V_Se–N_Se vacancy–substitution complex, coplanar, in isolated monolayer 2H-WSe2 / rev-vdW-DF2 (remark: a lower bound, as the guest's own compounds aren't counted; not checked against measurements) / formation energy of the neutral defect under W-rich conditions, with μ_N referenced to N2 gas 2.19 eV / formation energy of the neutral defect under Se-rich conditions, with μ_N referenced to N2 gas 3.67 eV
Te-site C in free-standing 2H-MoTe2 single layer / r2SCAN+rVV10 (remark: not checked against measurements) / formation energy when neutral (from graphite and solid Te) 2.49 eV
H-adatom-decorated vanadium-on-Mo defect in unsupported monolayer MoS2 (2H phase) / rev-vdW-DF2 (remark: not checked against measurements) / formation energy when neutral (from bcc V, H2 gas and bcc Mo) 0.39 eV
substrate-free 1L 2H-WS2 with one S adatom / rev-vdW-DF2 (remark: not checked against measurements) / E_f (q = 0) vs. α-S 1.19 eV / formation energy in charge state 0 with the chemical potentials at the W-rich limit 2.43 eV / formation energy in charge state 0 with the chemical potentials at the S-rich limit 1.19 eV
Mo-site Au in free-standing 2H-MoSe2 single layer / rev-vdW-DF2 (remark: not checked against measurements) / neutral-state formation energy (reference phases: FCC Au, BCC Mo) 5.53 eV
free-standing hexagonal BN monolayer with one B atom replaced by Pb / HSE06 hybrid DFT (remark: depends on the cell's size; a lower bound, as the guest's own compounds aren't counted; not checked against measurements) / formation energy of the neutral defect, B-rich, relative to face-centred cubic Pb 7.22 eV / formation energy of the neutral defect, N-rich, relative to face-centred cubic Pb 4.55 eV
Ag-for-In substitution in a freestanding monolayer of InSe / HSE06 hybrid DFT (remark: not checked against measurements) / formation energy when neutral (from fcc Ag and solid In) 1.69 eV
Cl-adatom defect on free-standing monolayer SnSe in the puckered phase / rev-vdW-DF2 (remark: a carrier spreads over the cell; its spin or shape changed in this method; not checked against measurements) / uncharged-defect formation energy (μ from Cl2 gas) -1.12 eV
Sn-for-Si substitution in a freestanding monolayer of MoSi2N4 / r2SCAN+rVV10 (remark: not checked against measurements) / formation energy when neutral (from α-Sn and diamond-structure Si) 4.30 eV